Computed values

V₅W₂Os (Amm2, #38) was studied in r²SCAN, where its magnetic moment per atom equals 0.00 μB per atom.
TiFe₂As (I4/mmm, #139) was studied in PBE, where its calculated bandgap equals 0.00 eV.
Within r²SCAN, Tl₂PdSe₂ (Immm, #71) is found to have a ΔEf of -0.43 eV atom⁻¹.
BeSe (beryllium selenide) (P6₃/mmc, #194) was studied in r²SCAN, where its ΔEf equals -0.37 eV atom⁻¹.
Within r²SCAN+U, MnO₂ (manganese(IV) oxide) (Pbca, #61) is found to have a lowest energy among non-FM spin configurations, referenced to FM of -20 meV per magnetic atom.
Within HSE06, MnSi₂O₅ (C2/c, #15) is found to have a ΔEf of -2.60 eV atom⁻¹.
Ba₂Mn₃CuSb₄ (I-42d, #122) was studied in PBE, where its volumetric mass density equals 6.19 g cm⁻³, its energy relative to the most stable decomposition products equals 60 meV per atom, its E_coh per atom equals 3.37 eV atom⁻¹ and its total DOS at the Fermi energy equals 0.37 per eV per atom.
Within r²SCAN+rVV10, LiCd₂InTe₄ (I-42m, #121) is found to have a ΔEf of -0.63 eV atom⁻¹.
Within r²SCAN, Cs2InAlH6 (C2/m) is found to have an average volume per atom of 22.4 Å³/atom.
MgHg (Pm-3m) was studied in r²SCAN, where its magnetic moment per atom equals 0.00 μB per atom.
Within r²SCANh, ScBN₂ (I-42d, #122) is found to have a calculated bandgap of 2.20 eV.
RaThBr₆ (R-3, #148) was studied in r²SCAN+rVV10, where its ΔEf equals -2.12 eV atom⁻¹.
LiIrIn₂ (Cmcm, #63) was studied in r²SCAN, where its magnetic moment per atom equals 0.00 μB per atom.
PrMgPb₇ (F-43m, #216) was studied in r²SCAN+rVV10, where its ΔEf equals -0.05 eV atom⁻¹.
Within HSE06, Cs₆Ni₂O₇ (P-1, #2) is found to have an electronic band gap at the HSE06 level of 1.66 eV.
Within r²SCAN, Cs₂AgCoCl₆ (Fm-3m, #225) is found to have a volumetric mass density of 4.12 g cm⁻³, an E_coh per atom of 3.11 eV atom⁻¹ and a total DOS at the Fermi energy of 0.221 per eV per atom.